Calculated properties

* La2Ni3AuGa4 in P-4m2: DFT-r2SCAN spectral width of the indefinite-permittivity range 0.00 eV, ⟨ε_2^inter⟩ (800–2500 nm) 36
* K6HgO2 in P-31m: r²SCAN+rVV10 spectral width of the indefinite-permittivity range 0.28 eV, ⟨ε_2^inter⟩ (800–2500 nm) 5.7
* Au2 Cu1 Mg8 in No. 71: DFT-r2SCAN spectral width of the indefinite-permittivity range 0.00 eV, ⟨ε_2^inter⟩ (800–2500 nm) 42
* LaGa3 in P63/mmc: DFT-r2SCAN spectral width of the indefinite-permittivity range 0.00 eV, ⟨ε_2^inter⟩ (800–2500 nm) 42